formula	symmetry	case	functional	remark	result	experimental value
ordered Mg₀.₅Cd₀.₅S	R3̄m	-2.4% uniaxial strain along [11-20]	DFT (PBE)	-	directionally averaged hole effective mass (harmonic mean) 0.732 m0; strain energy per atom 4.008 meV atom⁻¹; uniaxial normal stress (compression negative) -2.679 GPa	-
Cs₂SnCdCl₆	P4/mmm	-	PBEsol+D3(BJ)	doubtful: it includes the strain energy of another functional's geometry	heat of formation -1.61 eV atom⁻¹	-
C5SiN8	I-4	-	DFT (PBE)	-	directionally averaged hole effective mass (harmonic mean) 1.750 m0	-
Al2NP	P3m1	-1.2% biaxial strain in the (0001) plane	RPBE	-	mean atomic volume 15.3 Å³ per atom	-
Sc₂InHf₂N₅	R3̄m	-	DFT (PBE)	-	lattice constant a 3.236 Å; cell length c 43.41 Å; density 7.992 g/cc; mean NN distance 2.270 Å; distance from scandium to the closest atom in its first coordination shell 2.269 Å; longest Sc bond length in the first coordination shell 2.275 Å	-
Ga	Fm-3m	-	DFT (PBEsol)	doubtful: it includes the strain energy of another functional's geometry	ΔE relative to Cmce 13.86 meV atom⁻¹	-
gahnite (ZnAl₂O₄)	-	-	DFT-LDA	-	heat of formation -2.98 eV atom⁻¹	formation enthalpy -2071.1 kJ/mol (cubic, 298 K)
ordered In₀.₅Ga₀.₅Se	-	2D sheet, +4% biaxial strain in its plane	SCAN	doubtful: the cell isn't fully relaxed	strain energy per atom 24.82 meV atom⁻¹; avg. in-plane σ2D (tension > 0) 2.730 N/m	-
ordered PdGe₀.₂₅Si₀.₇₅	Pm	-2% biaxial strain in the (010) plane	RPBE	-	calculated VBM–CBM gap 0.00 eV	-
TiSnS₄	P3m1	at 1 GPa	HSE06 hybrid DFT	-	calculated Eg^dir 1.330 eV	-
Ru₂Ge₃	P4̄c2	-	TASK	-	calculated VBM–CBM gap 0.41 eV	band gap 0.34 eV (high-temperature, thermal gap)
NbMoTe₄	-	2D sheet	SevenNet-0 (machine-learned potential)	-	lowest ω_opt(Γ) (< 0 if imaginary) 49.90 cm-1	-
PbMg₂SSe₂	P3̄m1	on the lattice of PbCd2SSe2	PET-OMAD-S (machine-learned potential)	-	lowest ω_opt(Γ) (< 0 if imaginary) 56.99 cm-1	-
Ge₈SSe₄Te₃	Pm	+4.5% uniaxial strain along [010], other dimensions held	rev-vdW-DF2	-	mean NN distance 2.609 Å; distance from germanium to the closest atom in its first coordination shell 2.406 Å; longest Ge bond length in the first coordination shell 3.216 Å	-
ordered MoS₁.₅Se₀.₅	Pmm2	+1.2% biaxial strain in the (010) plane	HSE06@PBE	-	calculated Eg^dir 1.658 eV	-
YSbSe4	Cmc21	at 1.5 GPa	DFT (PBE)	-	mean atomic volume 27.2 Å³ per atom	-